How well do first-principles methods describe SmMn2O5 mullite?

### Density
| source | value | notes |
|---|---|---|
| r2SCAN+U | 6.22 g/cm³ | calculated |
| r²SCAN | 6.28 g/cm³ | calculated |
| experiment | 6.25 g/cm³ | X-ray |